crystal, space group, functional, volume [Å³/atom]
MnScN2, C2/m, r²SCAN, 10.3
La4As2O4S5, P1, r²SCAN, 21.1
Hf3NiAl3Si2, P-62m, r²SCAN, 15.9
Hf3PTe3, I4132, r²SCAN, 24.6